r²SCAN+rVV10 run on Ba2Au4In3Sb (space group C222), Ga substituting for In (5-fold site), 1 in 9 finished: DOS near E_F (about ±0.4 eV) = 0.492 states/eV per atom
OFR2 run on Mg3Y3PdGa2 (space group P31m) finished: DOS near E_F (about ±0.4 eV) = 0.717 states/eV per atom
N12 run on SrCaGe2N2 (space group P21/m) finished: DOS near E_F (about ±0.4 eV) = 0.186 states/eV per atom
r²SCAN+SOC run on Ba6Pt2Au (space group P-31m), Y_Ba center, on 1 of 18 sublattice sites finished: DOS near E_F (about ±0.4 eV) = 0.701 states/eV per atom
WC run on trigonal BaSi2 (space group P-3m1), Ta_Ba center, 5.56% Ta doping finished: DOS near E_F (about ±0.4 eV) = 0.393 states/eV per atom
HSE03 run on Ir, Hf_Ir center, on 1 of 27 sublattice sites finished: DOS near E_F (about ±0.4 eV) = 0.707 states/eV per atom
r²SCAN+rVV10 run on Cr3N2 (space group C2/m), O_N center (site 2 of 3), on 1 of 18 sublattice sites finished: DOS near E_F (about ±0.4 eV) = 0.775 states/eV per atom
DFT (PBEsol) run on CaY2Cu2Al7 (space group C2/m), v_Y⁰ center, 36 atoms/cell finished: DOS near E_F (about ±0.4 eV) = 0.401 states/eV per atom
HSE06 hybrid DFT run on Ca2InBi5 (space group I4/mmm), In_i⁰ center, 32 atoms/cell finished: DOS near E_F (about ±0.4 eV) = 0.418 states/eV per atom
HSE06 hybrid DFT run on Mg2ScZn (space group I4/mmm) finished: DOS near E_F (about ±0.4 eV) = 0.407 states/eV per atom
rVV10 run on ZrV2SnSe8 (space group C2) finished: DOS near E_F (about ±0.4 eV) = 0.579 states/eV per atom, spin polarization around the Fermi energy = 53.07 %, maximum atom-resolved spin moment = 1.233 Bohr magnetons
vdW-DF2 run on TiCo (space group Immm) finished: DOS near E_F (about ±0.4 eV) = 0.650 states/eV per atom